First-principles data

MgZn2P2 (space group #164) / r2SCAN / volume: 17 Å³ per atom
In3BP4 (space group #160), cell parameters taken from Ga3BP4 / PET-MAD-S 1.6 (machine-learned potential) / lowest optical phonon at the zone centre (negative if imaginary): -42.20 cm⁻¹
PbSeS (space group #46) / BEEF-vdW / highest zone-centre vibration of the computed cell: 364.1 cm⁻¹
Sr2CaBN3 (space group P4/mmm) / PET-OMAD-S (machine-learned potential) / shear modulus (Hill average): 13.85 GPa / Young's modulus (Hill average): 39.13 GPa / elastic constant C11: 135.6 GPa / elastic constant C12: 44.24 GPa / elastic constant C13: 50.97 GPa / elastic constant C33: 109.3 GPa
LaAl2Sb (space group P4/mmm) / MACE-MPA-0 (machine-learned potential) / shear modulus (Hill average): 20.49 GPa / Young's modulus (Hill average): 55.22 GPa / elastic constant C11: 88.08 GPa / elastic constant C12: 57.23 GPa / elastic constant C13: 50.36 GPa / elastic constant C33: 63.79 GPa
Al2ScSn (space group #123) / PBEsol (remark: without LO-TO splitting) / highest zone-center phonon: 287 cm⁻¹
WC-type MoN (space group #187), applied [11-20]–[0001] shear of +3.6% / HSE06 (remark: without LO-TO splitting) / highest zone-center phonon: 561 cm⁻¹
SiP (space group #164), biaxially strained by -2% in the (0001) plane / r²SCAN+D3(BJ) / energy relative to the unstrained cell: 11.27 meV/atom / mean in-plane stress, positive in tension: -4.492 GPa
SrSnTe2 (space group #8) / HSE06 / formation energy: -1.1 eV per atom
YCd2AsO6 (space group #146) / PBEsol / elastic constant C13: 111.1 GPa / elastic constant C33: 175.1 GPa / elastic constant C44: 77.53 GPa / Poisson's ratio (Hill average): 0.304 / longitudinal speed of sound in a polycrystal: 6.157 km/s / transverse speed of sound in a polycrystal: 3.269 km/s
kesterite Cu2ZnSnSe4 (space group I-4), +0.5% biaxial strain in the (100) plane / PET-OMat-S (machine-learned potential) / lowest optical phonon at the zone centre (negative if imaginary): 57.77 cm⁻¹
L12 CrCo3 / r2SCAN / formation energy: 0.3 eV per atom
LiBrF6 (space group #166) / PET-MAD-S 1.6 (machine-learned potential) / lowest optical phonon at the zone centre (negative if imaginary): -133.0 cm⁻¹
Fe2C (space group I4/mcm) / SOGGA / density of states within about 0.2 eV of the Fermi level: 0.902 states/eV per atom / spin polarisation near the Fermi level: -28.55 % / largest spin moment on one atom: 1.620 μB
TaNiSi (space group #216), biaxially strained by +2% in the (001) plane / MACE-MPA-0 (machine-learned potential) / lowest optical phonon at the zone centre (negative if imaginary): 172.3 cm⁻¹
La2CdO2 (space group #139) / PBEsol (remark: without LO-TO splitting) / highest zone-center phonon: 383 cm⁻¹